Computed values

OH-terminated monoclinic HfO₂(1̄11) (2.3 terminal and 2.3 bridging OH nm⁻²), reaction Mo(CO)6 → Mo(CO)5* + CO, lateral cell area 1.31 nm², under 10 Pa of gas / transition-state theory on r2SCAN+rVV10 (remark: this method missed its lab check on sticking probabilities; with estimated vibrations) / log10 of the net rate per site in s⁻¹, ignoring competing reactions (150 °C) -5.2 / log10 of the net rate per site in s⁻¹, ignoring competing reactions (250 °C) -4.3 / log10 of the net rate per site in s⁻¹, ignoring competing reactions (350 °C) -3.7 / log10 of the net rate per site in s⁻¹, ignoring competing reactions (450 °C) -3.2